Computed values

With HSE06+D3, we obtain for thiourea phase V (CH4N2S) (at 8 GPa) a theoretical band gap of 3.98 eV.